{"formula": "K2NiF4-type rubidium tetrafluorozincate", "xc": "vdW-DF2", "computed energy band gap [eV]": 4.53}
{"formula": "Li2TlPO4", "sg": "I-42m", "case": "uniaxial strain ε = -1.5% along [100]", "xc": "PET-MAD-S 1.6 (machine-learned potential)", "remark": "without LO-TO splitting", "maximum zone-center phonon frequency (no LO-TO splitting) [cm⁻¹]": 966}